Formula & Symmetry & Theory & Remark & Total magnetic moment per atom [μB/atom] \\
\hline
Ni-Pd-Pb compound NiPdPb$_3$ & Pnma & PBEsol & - & 0.0 \\
Hf$_3$PbC$_2$Bi & P2/m & r2SCAN & - & 0.0 \\
K$_6$AgPt$_2$(HSO$_3$)(SO$_3$)$_3$Cl$_4$ & P1 & r2SCAN & - & 0.0 \\
Ag$_2$MnCrSe$_4$ (silver manganese chromium selenide) & R3m & r²SCAN+rVV10 & the magnetic order is undecided & 0.9 \\
Sr$_3$Sc$_4$O$_9$ (strontium scandium oxide) & R3 & HSE06 & - & 0.0 \\
BiSbO$_3$ & Pna2$_1$ & r2SCAN & - & 0.0 \\
Si$_2$O$_3$S & C2/m & r²SCAN+rVV10 & - & 0.0 \\
Ni-Ru-Os-Zn compound Ni$_{24}$Ru$_3$OsZn$_4$ & Pm$\bar{3}$m & r2SCAN & - & 0.6 \\
LaBiAl$_2$O$_6$ (lanthanum bismuth aluminum oxide) & Pmc2$_1$ & HSE06 & - & 0.0 \\
Ba$_3$Sn(PF$_6$)$_8$ & Amm2 & HSE06+D3 & - & 0.0 \\
Cu$_2$MgTiO$_4$ (copper magnesium titanium oxide) & Pmn2$_1$ & r2SCAN & - & 0.0 \\
NaSr$_2$Co$_8$Be$_6$Si$_2$ & P4/mmm & r2SCAN & - & 0.0 \\
Hf$_6$Pd$_4$Pt$_3$Ge$_4$As$_3$ & R3 & r2SCAN & - & 0.0 \\
Ti$_8$Si$_{16}$O$_{47}$S & P1 & r²SCANh & - & 0.0 \\
CaY4Ge4Te & Pmmn & r2SCAN & - & 0.0 \\
BiNb$_3$O$_{10}$ (bismuth niobium oxide) & Fddd & r2SCAN & - & 0.0 \\
MgZr$_7$C$_4$Bi$_2$H$_4$ & R$\bar{3}$m & r2SCAN & - & 0.0 \\
La$_2$Sb$_2$O$_7$Cl$_2$ & C2/m & r2SCAN & - & 0.0 \\
TiMoN$_2$ (titanium molybdenum nitride) & P6$_3$/mmc & r2SCAN & - & 0.0 \\
NaSi$_3$BO$_8$ & P2$_1$ & r²SCAN+rVV10 & - & 0.0 \\
Ti2Re & P-3m1 & r2SCAN & - & 0.0 \\
HgF$_2$ (mercury fluoride) & P6$_3$mc & r²SCAN+rVV10 & - & 0.0 \\
Zr$_3$Ga$_2$N$_2$ (zirconium gallium nitride) & P$\bar{3}$m1 & r2SCAN & - & 0.0 \\
LiLaPd$_6$B (lithium lanthanum palladium boride) & F$\bar{4}$3m & r2SCAN & - & 0.0 \\